Simulation summary

a single Cu adatom at a close-packed step of Au(100) by transition-state theory on RPBE with r2SCAN+rVV10's prefactor (remark: the same calculation in r2SCAN+rVV10 missed its lab check on barriers) -> hop-over (roll-over) step-descent rate per path at 25 °C 0.47 s⁻¹, hop-over (roll-over) step-descent rate per path at 100 °C 190 s⁻¹, hop-over (roll-over) step-descent rate per path at 250 °C 170000 s⁻¹, hop-over (roll-over) step-descent rate per path at 400 °C 7.7e+06 s⁻¹
lone Ti adatom on stepped Pt(111) at the B step (triangular microfacet) by transition-state theory on PBEsol (remark: the same calculation in r2SCAN+rVV10 missed its lab check on barriers; the adatom is metastable, as it's lower once it enters or rearranges the surface) -> hop-over (roll-over) step-descent rate per path at 25 °C 1.1 s⁻¹, hop-over (roll-over) step-descent rate per path at 100 °C 340 s⁻¹, hop-over (roll-over) step-descent rate per path at 250 °C 250000 s⁻¹, hop-over (roll-over) step-descent rate per path at 400 °C 9.7e+06 s⁻¹
a single Ag adatom at a B step (with a triangular microfacet) of Ru(0001) by transition-state theory on PBEsol (remark: the same calculation in r2SCAN+rVV10 missed its lab check on barriers) -> hop-over (roll-over) step-descent rate per path at 25 °C 420 s⁻¹, hop-over (roll-over) step-descent rate per path at 100 °C 33000 s⁻¹, hop-over (roll-over) step-descent rate per path at 250 °C 4.8e+06 s⁻¹, hop-over (roll-over) step-descent rate per path at 400 °C 7.6e+07 s⁻¹
lone W adatom on stepped Os(0001) at the B step (triangular microfacet) by transition-state theory on PBEsol with r2SCAN+rVV10's prefactor (remark: the same calculation in r2SCAN+rVV10 missed its lab check on barriers) -> hop-over (roll-over) step-descent rate per path at 25 °C 4.3e-06 s⁻¹, hop-over (roll-over) step-descent rate per path at 100 °C 0.016 s⁻¹, hop-over (roll-over) step-descent rate per path at 250 °C 200 s⁻¹, hop-over (roll-over) step-descent rate per path at 400 °C 36000 s⁻¹
lone Ag adatom on stepped Mg(0001) at the B step (triangular microfacet) by transition-state theory on RPBE with r2SCAN+rVV10's prefactor (remark: the same calculation in r2SCAN+rVV10 missed its lab check on barriers; the adatom is metastable, as it's lower once it enters or rearranges the surface) -> hop-over (roll-over) step-descent rate per path at 25 °C 3.4e+09 s⁻¹, hop-over (roll-over) step-descent rate per path at 100 °C 1.2e+10 s⁻¹, hop-over (roll-over) step-descent rate per path at 250 °C 4.9e+10 s⁻¹
lone Nb adatom on stepped Ir(111) at the B step (triangular microfacet) by transition-state theory on PBEsol with r2SCAN+rVV10's prefactor (remark: the same calculation in r2SCAN+rVV10 missed its lab check on barriers) -> hop-over (roll-over) step-descent rate per path at 25 °C 0.018 s⁻¹, hop-over (roll-over) step-descent rate per path at 100 °C 13 s⁻¹, hop-over (roll-over) step-descent rate per path at 250 °C 22000 s⁻¹, hop-over (roll-over) step-descent rate per path at 400 °C 1.4e+06 s⁻¹
Al/Al(111), single adatom at an A-type step with alternating Al and W edge atoms by transition-state theory on RPBE with PBEsol's prefactor (remark: the same calculation in r2SCAN+rVV10 missed its lab check on barriers; the adatom is metastable, as it's lower once it enters or rearranges the surface; probably depends on the cell's size; the added element's arrangement is assumed; only a scale, as the barrier is under 3 kT) -> hop-over (roll-over) step-descent rate per path at 25 °C 2.1e+12 s⁻¹, hop-over (roll-over) step-descent rate per path at 100 °C 2.3e+12 s⁻¹, hop-over (roll-over) step-descent rate per path at 250 °C 2.5e+12 s⁻¹, hop-over (roll-over) step-descent rate per path at 400 °C 2.7e+12 s⁻¹
lone Au adatom on stepped Hf(0001) at the B step (triangular microfacet) by transition-state theory on PBEsol (remark: the same calculation in r2SCAN+rVV10 missed its lab check on barriers) -> hop-over (roll-over) step-descent rate per path at 25 °C 1.1 s⁻¹, hop-over (roll-over) step-descent rate per path at 100 °C 300 s⁻¹, hop-over (roll-over) step-descent rate per path at 250 °C 190000 s⁻¹, hop-over (roll-over) step-descent rate per path at 400 °C 6.6e+06 s⁻¹
a single Mg adatom at a B step (with a triangular microfacet) of Zn(0001) by transition-state theory on PBEsol with r2SCAN+rVV10's prefactor (remark: the same calculation in r2SCAN+rVV10 missed its lab check on barriers; only a scale, as the barrier is under 3 kT) -> hop-over (roll-over) step-descent rate per path at 25 °C 1.5e+11 s⁻¹, hop-over (roll-over) step-descent rate per path at 100 °C 2.5e+11 s⁻¹, hop-over (roll-over) step-descent rate per path at 250 °C 4.5e+11 s⁻¹, hop-over (roll-over) step-descent rate per path at 400 °C 6.4e+11 s⁻¹